orthorhombic Hf0.5Zr0.5O2(100) on amorphous SiO2, added Al atom (bonded to 5 O at 1.72 to 1.95 Å; 0.2 Å into the amorphous SiO2 from the interface) at an O vacancy with 2 Al in place of Zr and Hf beside it (charge -2; 0.8 Å into the orthorhombic Hf0.5Zr0.5O2 from the interface) in a stack by HSE06 ΔSCF (remark: atoms' shifts narrowly missed their lab check; one small model of the interface; the alloy is an ordered stand-in; includes a wider rearrangement of the stack; atoms move off their sites) => core-level Al 2p binding energy (from the valence band maximum of orthorhombic Hf0.5Zr0.5O2, calibrated to one measured line) 71.16 eV
amorphous Al$_2$O$_3$ layer between (001)-oriented TiN electrodes, Al atom (bonded to 1 N at 1.81 Å and 3 O at 1.81 to 1.84 Å; bonded to the added N; 3.6 Å into the amorphous Al2O3 from the electrode's outer plane) at N on O's site (2.1 Å into the amorphous Al2O3 from the electrode's outer plane) in a stack by LAK ΔSCF on r2SCAN geometries (remark: atoms' shifts narrowly missed their lab check; one small model of the interface; the stack has a lower, rebuilt form; the oxide's binding energies are probably too high) => Fermi-level-referenced Al 2p binding energy (calibrated with one measured line) 75.55 eV